DFT results

Q: What does DFT (LDA) give for ordered PbCdS1.5Te0.5 (space group Cm) (-0.8% uniaxial strain along [010]) (remark: doubtful: it relaxed to a cell whose proportions differ from the given one's by over 8%)?
A: The energy relative to the unstrained structure is 0.343 meV/atom and the uniaxial stress (+ tensile, − compressive) is -0.565 GPa.

Q: What does r2SCAN+rVV10 give for HfSeH2 (space group R-3m)?
A: The calculated min. direct gap is 1.186 eV.

Q: What does DFT-PBEsol give for Ru3As7P5 (space group P1) (+3% uniaxial strain along [010]) (remark: doubtful)?
A: The average ε_∞ is 21.33 and the n_∞ (orientational average) is 4.619.

Task: estimate the OFR2 result for AuCd-type MoPt (-0.5% uniaxial strain along [001]).
Answer: average DOS within approximately ±0.2 eV of the Fermi level 0.717 states/eV per atom, average v_F 3.763 10⁵ m/s, energy relative to the unstrained structure 0.593 meV/atom and uniaxial stress (+ tensile, − compressive) -2.131 GPa

Task: estimate the DFT-HSE06 result for In2BiSbS6 (space group Pmn21) (-0.75% biaxial strain in the (100) plane).
Answer: calculated min. direct gap 2.362 eV, energy relative to the unstrained structure 0.424 meV/atom and average in-plane stress (tensile positive) -0.348 GPa

Q: What does PET-OMAD-S (machine-learned potential) give for Ta4Cr (space group R-3m) (remark: without LO-TO splitting)?
A: The top zone-centre optical mode is 230 cm⁻¹.

Q: What does PET-OMAD-S+D3(BJ) (machine-learned potential) give for N3Cl (space group Cmc21) (remark: doubtful: it relaxed to a cell whose proportions differ from the given one's by over 8%; without LO-TO splitting)?
A: The top zone-centre optical mode is 2193 cm⁻¹.

Task: estimate the r2SCAN+D4 result for Ga2BiSbO8 (space group Cmmm).
Answer: hole effective mass (harmonic mean over directions) 1.388 m_0